Calculated properties

## BaMg5Au2 (Immm), Ca_Mg defect (2-fold site), 1 in every 20 substituted
GGA-PBEsol results
density of states within about 0.4 eV of the Fermi energy: 0.556 states/eV per atom

## Ba2Mg3Ag (R-3m), neutral v_Ag defect, 24-site supercell
GGA-PBEsol results
density of states within about 0.4 eV of the Fermi energy: 0.895 states/eV per atom